Q: What does r2SCAN+rVV10 give for KLiThS3 [Cmcm]?
A: The mh* (∥ a) is 1.0 mₑ, the hole effective mass along the b axis is 2.5 mₑ and the m*h,∥c is 5.8 mₑ.

Q: What does r2SCAN+rVV10 give for TiTeSe4 [P2/m]?
A: The valence-band hole effective mass at an angle of 4° to c is 0.10 mₑ, the hole effective mass along the b axis is 0.28 mₑ and the mh* (4° from a*) is 0.71 mₑ.

Task: estimate the r2SCAN+U result for orthorhombic Fe3O2F2 [Pmma, no. 51].
Answer: hole effective mass along the b axis 9.5 mₑ and mh* (∥ a) 13 mₑ

Task: estimate the r2SCAN+rVV10 result for Ba3NbAs3O [Pnma].
Answer: m*h,∥c 0.54 mₑ, mh* (∥ a) 0.88 mₑ and hole effective mass along the b axis 3.1 mₑ

Task: estimate the r2SCAN meta-GGA result for LaAg2BiO2S2 [P4mm].
Answer: ab-plane hole mass 1.2 mₑ and m*h,∥c 7.3 mₑ

Task: estimate the r2SCAN+rVV10 result for SrPuCl6 [R-3].
Answer: ab-plane hole mass 13 mₑ and m*h,∥c 2.6 mₑ

Q: What does r2SCAN+rVV10 give for monoclinic IrRaCl6 [C2/c, no. 15]?
A: The mh* (⊥ ab plane) is 3.8 mₑ, the mh* (∥ a) is 24 mₑ and the hole effective mass along the b axis is 36 mₑ.

Task: estimate the r2SCAN+rVV10 result for BiZnO2I [P21/m].
Answer: hole effective mass along the b axis 0.53 mₑ and m*h,∥c 1.9 mₑ

Task: estimate the r2SCAN meta-GGA result for monoclinic Al2ScNa3Se6 [C2/m, no. 12].
Answer: hole effective mass along the b axis 0.70 mₑ, mh* (∥ a) 0.72 mₑ and mh* (⊥ ab plane) 8.0 mₑ

Q: What does r2SCAN meta-GGA give for triclinic Y5La3O12 [P1, no. 1]?
A: The effective hole mass 9° away from the [110] direction is 3.6 mₑ, the mh* (9° from c*) is 6.7 mₑ and the effective hole mass 3° away from the [1−10] direction is 8.9 mₑ.

Task: estimate the r2SCAN+rVV10 result for Rb2Y2HfSe6 [C2/m].
Answer: hole effective mass along the b axis 0.45 mₑ, mh* (∥ a) 0.49 mₑ and mh* (⊥ ab plane) 13 mₑ

Task: estimate the r2SCAN meta-GGA result for monoclinic VPbKO5 [C2/c, no. 15].
Answer: valence-band hole effective mass at an angle of 13° to c 2.2 mₑ, mh* (13° from a*) 5.3 mₑ and hole effective mass along the b axis 13 mₑ

Q: What does r2SCAN+rVV10 give for C15H16Cl2N2Pd [P-1]?
A: The effective mass of holes at 10° to the ac-plane normal is 9.8 mₑ and the valence-band hole effective mass at an angle of 11° to a is 24 mₑ.

Q: What does r2SCAN meta-GGA give for monoclinic Sc4SeS5 [C2/m, no. 12]?
A: The mh* (28° from c*) is 0.63 mₑ, the hole effective mass along the b axis is 1.2 mₑ and the valence-band hole effective mass at an angle of 28° to a is 1.3 mₑ.

Task: estimate the r2SCAN meta-GGA result for rhombohedral lanthanum tungsten nitride [R3m, no. 160].
Answer: ab-plane hole mass 0.64 mₑ and m*h,∥c 1.5 mₑ

Q: What does r2SCAN+U give for rhombohedral CaNi2As2O8 [R-3, no. 148]?
A: The ab-plane hole mass is 9.8 mₑ and the m*h,∥c is 6.6 mₑ.

Q: What does r2SCAN meta-GGA give for Ba3Rh(BO3)3 [R-3]?
A: The m*h,∥c is 4.2 mₑ.

Q: What does r2SCAN meta-GGA give for monoclinic YTmK2O4 [P2/m, no. 10]?
A: The hole effective mass along the b axis is 1.6 mₑ, the mh* (∥ a) is 1.6 mₑ and the mh* (⊥ ab plane) is 6.9 mₑ.

Task: estimate the r2SCAN+rVV10 result for orthorhombic scandium oxybromide [Pmmn, no. 59].
Answer: hole effective mass along the b axis 0.70 mₑ and mh* (∥ a) 2.9 mₑ

Task: estimate the r2SCAN+U+rVV10 result for triclinic VTlNa2Br6 [P1, no. 1].
Answer: effective hole mass 20° away from the [10−1] direction 2.2 mₑ, effective mass of holes at 16° to the ac-plane normal 4.2 mₑ and effective hole mass 21° away from the [101] direction 8.4 mₑ

Task: estimate the r2SCAN meta-GGA result for monoclinic FrP2IO8 [C2/m, no. 12].
Answer: hole effective mass along the b axis 1.4 mₑ, valence-band hole effective mass at an angle of 8° to a 3.0 mₑ and mh* (8° from c*) 8.8 mₑ

Task: estimate the r2SCAN meta-GGA result for monoclinic Ti3La2O9 [P21, no. 4].
Answer: valence-band hole effective mass at an angle of 3° to c 4.7 mₑ and hole effective mass along the b axis 10 mₑ

Task: estimate the r2SCAN+rVV10 result for monoclinic C26H39Cl2DyN2O4 [C2, no. 5].
Answer: hole effective mass along the b axis 33 mₑ

Task: estimate the r2SCAN+rVV10 result for rhombohedral AgAsSe2 [R-3, no. 148].
Answer: ab-plane hole mass 1.5 mₑ and m*h,∥c 1.4 mₑ